First-principles data

orthorhombic GdOs2CP (Cmcm) | r²SCAN | largest atomic moment 6.97 μB | magnetisation 0.00 T | size of the spin polarisation at Fermi level 0.0 % | lead of parallel spins over the best other order -7 meV per magnetic atom